Computed values

## CuNi$_2$RuFe$_2$ in C2, #5
r²SCAN results
remark: doubtful
E$_f$: 0.10 eV atom⁻¹

## Nb3AlC in Cmcm
WC results
remark: doubtful: it includes the strain energy of another functional's geometry
E$_f$: -0.49 eV atom⁻¹

## IrI3 in C2/m
rVV10 results
E$_f$: -0.51 eV atom⁻¹

## beta-Sr$_2$SiO$_4$ in P2$_1$/c, #14
r2SCAN+D3(BJ) results
remark: doubtful: it includes the strain energy of another functional's geometry
E$_f$: -3.39 eV atom⁻¹
expt.: formation enthalpy -2329 kJ/mol, or -3.448 eV/atom (monoclinic)

## Y3ScRh4Te4 in P-43m
SCAN results
remark: doubtful: it includes the strain energy of another functional's geometry
E$_f$: -1.26 eV atom⁻¹

## PdBaP in I4$_1$md, #109
WC results
remark: doubtful: it includes the strain energy of another functional's geometry
E$_f$: -1.02 eV atom⁻¹

## GaZrHf$_3$Si in C2, #5
r2SCAN+SOC results
E$_f$: -0.64 eV atom⁻¹

## VGe2 in P6222
MACE-MPA-0 (machine-learned potential) results
E$_f$: -0.16 eV atom⁻¹